DFT results

crystal & symmetry & functional & volume increase of the magnetic state relative to the nonmagnetic state [%] & magnetic deformation Σ_M [%] \\
\hline
tetragonal TiVAl₂ & I4/mmm & DFT-r2SCAN & 1.86 & 0.46 \\